| crystal | system | theory | remark | thermodynamically stable charge state at E_F = E_VBM of orthorhombic HfO₂ [e] | preferred charge state with E_F at the bottom of the conduction band of orthorhombic HfO₂ [e] |
|---|---|---|---|---|---|
| interstitial O near the interface of orthorhombic HfO2(100) on amorphous SiO2 | 1.3 Å into the amorphous SiO2 from interface 1, bonded to 1 O + 1 Si at charge 0, bonded to 1 Hf + 1 Si at charge -2 | HSE06 | one site in one model; shallow levels aren't counted | 0.00 | -2 |